Na2SrOsO5 [No. 71] was studied in r2SCAN shifted to the HSE06 gap, where its calculated absorption threshold measured from the band-gap energy equals 0.27 eV, its energy at which direct absorption first reaches 10 per micrometre equals 1.80 eV, its absorption coefficient at 589 nm from direct transitions equals 0.00 per μm and its η_max of an ideal 0.5 μm thick solar cell (direct transitions only) equals 20.1 %.
GdVO3 [No. 7] was studied in r2SCAN+U shifted to the HSE06 gap, where its calculated absorption threshold measured from the band-gap energy equals 0.29 eV, its energy at which direct absorption first reaches 10 per micrometre equals 2.94 eV, its absorption coefficient at 589 nm from direct transitions equals 0.054 per μm and its η_max of an ideal 0.5 μm thick solar cell (direct transitions only) equals 13.5 %.
Within r2SCAN+rVV10 shifted to the HSE06 gap, Cs2RbAg3Bi2 [No. 166] is found to have a calculated absorption threshold measured from the band-gap energy of 0.44 eV, an energy at which direct absorption first reaches 10 per micrometre of 2.13 eV, an absorption coefficient at 589 nm from direct transitions of 4.8 per μm and a η_max of an ideal 0.5 μm thick solar cell (direct transitions only) of 16.9 %.
Li7Co5O12 [P-1] was studied in r2SCAN+U shifted to the HSE06 gap, where its calculated absorption threshold measured from the band-gap energy equals 0.07 eV, its energy at which direct absorption first reaches 10 per micrometre equals 3.19 eV, its absorption coefficient at 589 nm from direct transitions equals 0.00 per μm and its η_max of an ideal 0.5 μm thick solar cell (direct transitions only) equals 10.6 %.
PtGeS4 [No. 12] was studied in r2SCAN+rVV10 shifted to the HSE06 gap, where its calculated absorption threshold measured from the band-gap energy equals 0.30 eV, its energy at which direct absorption first reaches 10 per micrometre equals 2.38 eV, its absorption coefficient at 589 nm from direct transitions equals 0.00 per μm and its η_max of an ideal 0.5 μm thick solar cell (direct transitions only) equals 14.8 %.
Ba3CaRu2O9 [No. 164] was studied in r2SCAN shifted to the HSE06 gap, where its calculated absorption threshold measured from the band-gap energy equals 0.34 eV, its energy at which direct absorption first reaches 10 per micrometre equals 3.01 eV, its absorption coefficient at 589 nm from direct transitions equals 0.00 per μm and its η_max of an ideal 0.5 μm thick solar cell (direct transitions only) equals 5.9 %.
Tl2CdPuSe4 [P2/m] was studied in r2SCAN+rVV10 shifted to the HSE06 gap, where its calculated absorption threshold measured from the band-gap energy equals 0.05 eV, its energy at which direct absorption first reaches 10 per micrometre equals 1.16 eV, its absorption coefficient at 589 nm from direct transitions equals 9.7 per μm and its η_max of an ideal 0.5 μm thick solar cell (direct transitions only) equals 8.4 %.
Within r2SCAN+rVV10 shifted to the HSE06 gap, tin sesquisulfide [No. 11] is found to have a calculated absorption threshold measured from the band-gap energy of 0.26 eV, an energy at which direct absorption first reaches 10 per micrometre of 2.01 eV, an absorption coefficient at 589 nm from direct transitions of 14 per μm and a η_max of an ideal 0.5 μm thick solar cell (direct transitions only) of 23.3 %.
Within r2SCAN+rVV10 shifted to the HSE06 gap, AgBrCl2 [R-3m] is found to have a calculated absorption threshold measured from the band-gap energy of 0.67 eV, an energy at which direct absorption first reaches 10 per micrometre of 3.05 eV, an absorption coefficient at 589 nm from direct transitions of 0.48 per μm and a η_max of an ideal 0.5 μm thick solar cell (direct transitions only) of 13.9 %.
Rb2CeS2Cl2 [No. 139] was studied in r2SCAN+rVV10 shifted to the HSE06 gap, where its calculated absorption threshold measured from the band-gap energy equals 0.12 eV, its energy at which direct absorption first reaches 10 per micrometre equals 2.76 eV, its absorption coefficient at 589 nm from direct transitions equals 5.4 per μm and its η_max of an ideal 0.5 μm thick solar cell (direct transitions only) equals 28.9 %.
Ag3Cl3F2 [No. 8] was studied in r2SCAN shifted to the HSE06 gap, where its calculated absorption threshold measured from the band-gap energy equals 0.16 eV, its energy at which direct absorption first reaches 10 per micrometre equals 0.47 eV, its absorption coefficient at 589 nm from direct transitions equals 40 per μm and its η_max of an ideal 0.5 μm thick solar cell (direct transitions only) equals 2.8 %.
Within r2SCAN shifted to the HSE06 gap, Tb2ZrS5 [No. 62] (remark: 4f levels left out) is found to have a calculated absorption threshold measured from the band-gap energy of 0.51 eV, an energy at which direct absorption first reaches 10 per micrometre of 3.01 eV, an absorption coefficient at 589 nm from direct transitions of 0.12 per μm and a η_max of an ideal 0.5 μm thick solar cell (direct transitions only) of 11.4 %.